formula & space group & case & theory & remark & calculated energy gap [eV] & experiment \\
\hline
ZnPd$_6$Ta & P4/mmm & under 3 GPa pressure & HSE12s & - & 0.0 & - \\
TiMoCSi & R3m & - & DFT (LDA) & - & 0.0 & - \\
MgCdSe$_2$ & P3m1 & under +1.2% shear between [11-20] and [1-100] & DFT-r2SCAN & - & 1.8 & - \\
VZrMo$_2$Se$_8$ & Pmm2 & - & HSE06+D3(BJ) & - & 0.0 & - \\
CoScC$_2$ & P4/nmm & - & SOGGA & - & 0.0 & - \\
Cd$_3$Sn$_3$STe$_5$ & Cm & - & DFT-HSE06 & - & 0.0 & - \\
InSc$_2$Te & P6$_3$/mmc & cell parameters taken from Sc$_2$InSe & DFT-PBEsol & - & 0.0 & - \\
Sc$_2$N$_3$ & P-3m1 & - & DFT-HSE06 & - & 0.0 & - \\
W$_2$HfN & P4/nmm & cell parameters taken from HfTa$_2$N & HSE12s+SOC & - & 0.0 & - \\
Sn2Ge3Si3 & Amm2 & - & DFT-PBEsol & - & 0.0 & - \\
Sb$_2$Se$_2$Te & R-3m & under 0.5 GPa pressure & PBEsol+D3(BJ) & - & 0.0 & - \\
BeO & P42/mnm & +1% biaxial strain in the (001) plane & GW (G0W0 from PBEsol) & - & 9.8 & unstrained BeO (P63mc): band gap = 10.6 eV \\
Pb$_5$SrSe$_6$ & C2/m & - & DFT-HSE06 & - & 1.4 & - \\
K2TaBr6 & Fm-3m & - & DFT-HSE06 & - & 0.0 & - \\
Nb$_3$Ta$_5$ & Im-3m & - & optB86b-vdW & - & 0.0 & - \\
W3NbSe8 & P-6m2 & - & HSE06+D3(BJ) & - & 0.0 & - \\
MgCd5S3Te3 & P3m1 & - & AM05 & doubtful: the gap is so narrow that the bands may be crossed or inverted & 0.1 & - \\
Ni$_6$Pt$_2$Fe$_6$CoCr & Cm & - & HISS & - & 0.0 & - \\
CdCaOS & P6$_3$mc & +1.5% uniaxial deformation along [0001] & DFT-HSE06 & - & 2.7 & - \\
O1-NiO2 & P-3m1 & -0.8% uniaxial strain along [1-100] & PBEsol+DMFT & - & 1.2 & - \\
MnCuCl$_3$I & P1 & - & r2SCANh & - & 0.2 & - \\
Be2Mg3Se2Te3 & R3m & - & MGGAC & - & 2.8 & - \\
NiVAs & Pnma & - & HISS & - & 0.0 & - \\
Pb$_4$Au$_2$La$_3$ & C2/m & - & DFT-HSE06 & - & 0.0 & - \\
CoSc$_2$As & Amm2 & (010) in-plane biaxial strain of +2.4% & PBEsol+DMFT & - & 0.0 & - \\
TaZr$_3$Se$_8$ & P2/m & - & DFT-HSE06 & - & 0.0 & - \\
CoNiCu4Al4 & Cm & +1% uniaxial strain along [001], other dimensions held & DFT-PBEsol & - & 0.0 & - \\
VSiC2 & P3m1 & +0.5% uniaxial strain along [11-20] & DFT-r2SCAN & - & 0.0 & - \\
PbCs$_2$F$_2$Br$_4$ & I4/mmm & cell parameters taken from Cs$_2$PbF$_2$Cl$_4$ & SCAN & - & 1.1 & - \\
Ti$_2$C & P-3m1 & - & HSEsol & - & 0.0 & - \\
GaSbO4 & C2/m & +2.25% shear strain between [010] and [001] & evGW@r2SCAN & - & 4.4 & - \\
NiIrFeNb & Pmmm & (001) in-plane biaxial strain of -4.5% & PBEsol+DMFT & - & 0.0 & - \\